First-principles data

According to r2SCAN+rVV10, the tetragonal CuBe2BSe4(110) surface [I-42m] has a γ_surf of 0.63 J m⁻².
According to r2SCAN, tetragonal Ag3In8Ga [I4/mmm] has a V/N of 24.3 Å³ per atom.
At the Boltzmann equation in the hybrid HSE06 level, rhombohedral ordered Ga0.5Al0.5F3 [R32] shows a HSE06 BTE fraction of phonon thermal conductivity arising from intermode tunneling at 300 K of 10.60 %, a lattice thermal conductivity anisotropy ratio κ_max/κ_min at 300 K (BTE, HSE06) of 1.18, a smallest eigenvalue of κ_lat (HSE06, phonon BTE, T = 300 K) of 6.11 W m-1 K-1, a mean ratio of phonon linewidth to phonon frequency at 300 K from the Boltzmann equation with HSE06 force constants of 1.76 % and a directionally averaged HSE06 κ_L at 300 K of 6.5 W m-1 K-1.
At the r2SCAN level, orthorhombic Sr2Al3 [Fdd2] shows a ΔH_f of -0.23 eV/atom.
According to r2SCAN+rVV10, monoclinic Pt5Hf4GeS20 [C2/m] has a formation energy ΔE_cp relative to the most competing phases of 33 meV/atom.
At the r2SCAN+rVV10 level, trigonal InGe2S [P-3m1] shows a V/N of 24.6 Å³ per atom.
At the r2SCAN, Reuss's bound at 300 K level, orthorhombic FeAlN2 [Pna21] shows a r2SCAN Reuss-averaged bulk modulus at 300 K of 189.0 GPa.
According to r2SCAN+rVV10, tetragonal In4WO5 [I4/m] has a net spin moment of 0.00 μ_B/atom.
According to HSE06, Ba3Al2Bi4 [C2/c] has a computed band gap of 0.80 eV.
At the r2SCAN level, tetragonal AlTaO4 [I41/a] shows an ε_∞ of 4.66, a lowest optical phonon frequency at Γ of 168 cm⁻¹, a maximum phonon frequency ω_max at Γ (with NAC) of 892 cm⁻¹ and a mean polar phonon frequency of 246 cm⁻¹.
At the r2SCAN+rVV10 level, cubic LiHfRhSn [F-43m] shows a V/N of 16.3 Å³ per atom.
According to PBEsol, hexagonal FeCo7 [P-6m2] has a phonon-limited electrical resistivity at 300 K in the lowest-resistivity direction of 3.70 μΩ cm, a mean current spin polarization ⟨P⟩ (e-ph scattering only) of 91 %, an unsigned mean current spin polarisation with phonon scattering alone of 91 % and a max. current spin polarization P_max over all directions (e–ph scattering only) of 93 %.
According to AMSET without the carriers' screening of phonons (r2SCAN's bands fitted to HSE06's, with spin-orbit coupling), trigonal ordered Cs0.5K0.5SnSb [P3m1] (temperature: 300, bands: hse06, carriers: electrons, doping: 19) has an n-type carrier mobility at 300 K computed with AMSET of 1068 cm2/V·s, a μ_e (AMSET, 300 K, second-best axis) of 1241 cm2/V·s, a fraction of electron scattering due to polar phonons in the pure crystal at 300 K of 94 %, a polar optical phonon scattering rate of electrons in the pure crystal at 300 K of 13.7 per ps, an electron mobility at n = 10¹⁹ cm⁻³ and 300 K (AMSET) of 378 cm2/V·s and an AMSET n-type conductivity at 300 K for n = 10¹⁹ cm⁻³ of 606 S/cm.
At the a photodiode's simulation (drift-diffusion, with HSE06's gap and AMSET on r2SCAN's bands) level, orthorhombic PbSn7O16 [Fmmm] (wavelength: 355, thickness: 2000, diameter: 50, bias: 3, gap: HSE06, bands: semilocal) shows a photodiode f_3dB of 10.32 GHz, a quantum efficiency η at λ = 355 nm of 100 %, a bandwidth-efficiency product of 10.32 GHz and a saturation photocurrent density of 707.4 A/cm².
According to r2SCAN+U, with HSE06's ε∞, trirutile FeTa2O6 has a static ε_r of 32.2.
At the r2SCAN level, hexagonal Sr3C6F5 [P-6m2] shows a net spin moment of 0.00 μ_B/atom.